DFT results

Task: estimate the PBEsol result for CoNb2Rh (C2/m).
Answer: DOS near E_F (about ±0.4 eV) 1.060 states/eV per atom and maximum zone-centre phonon frequency ω_max of the modelled cell 259.6 cm-1

Q: What does HSE06 give for a neutral Al vacancy defect (site 2 of 6) in Al12Nb3Ta (P2/m) (32-atom host supercell)?
A: The DOS near E_F (about ±0.4 eV) is 0.300 states/eV per atom.

Task: estimate the OFR2 result for theta-Al2Cu (I4/mcm).
Answer: DOS near E_F (about ±0.4 eV) 0.337 states/eV per atom

Q: What does PBEsol give for a neutral Pd vacancy defect (site 5 of 5) in InPd14Zr (P4/mmm) (32-atom host supercell)?
A: The DOS near E_F (about ±0.4 eV) is 1.031 states/eV per atom.

Task: estimate the PBEsol result for Ti substituting for V (13-fold site) in a sheet of V3S2 (6.67% Ti).
Answer: DOS near E_F (about ±0.4 eV) 0.706 states/eV per atom

Q: What does PBEsol give for Mg4PdPt2Zn (C2/m)?
A: The DOS near E_F (about ±0.4 eV) is 0.334 states/eV per atom.

Q: What does LDA give for a neutral Pd vacancy in Mg4RhPd2Ag (R-3m) (32-atom cell)?
A: The DOS near E_F (about ±0.4 eV) is 0.400 states/eV per atom.

Q: What does r2SCAN give for Pt substituting for Rh (next to 8 Hf and 6 Rh) in Hf4MnRh3 (P4/mmm) (1 in 12)?
A: The DOS near E_F (about ±0.4 eV) is 0.624 states/eV per atom.

Task: estimate the HSE06 result for neutral interstitial F in BiCs2F6 (P-3m1) (27-atom host supercell) (remark: doubtful: the average over energy may be far from the value at the Fermi level itself, and can even change the other way).
Answer: DOS near E_F (about ±0.4 eV) 0.052 states/eV per atom

Task: estimate the r2SCAN result for Co3FeMnNi3 (Pmmm).
Answer: DOS near E_F (about ±0.4 eV) 0.689 states/eV per atom, spin polarization near the Fermi level -55.30 % and maximum site-projected spin moment 3.526 μB

Q: What does HISS give for D022 NbAl3 (I4/mmm)?
A: The DOS near E_F (about ±0.4 eV) is 0.111 states/eV per atom.

Q: What does r2SCAN give for a neutral B vacancy defect (site 1 of 3) in B4UW (Cmmm) (24-atom host supercell)?
A: The DOS near E_F (about ±0.4 eV) is 0.570 states/eV per atom, the spin polarization near the Fermi level is 27.24 % and the maximum site-projected spin moment is 1.601 μB.